Calculated properties

GGA-PBEsol gives Ta5Mn3 in P4/mmm a calculated band gap of 0.00 eV.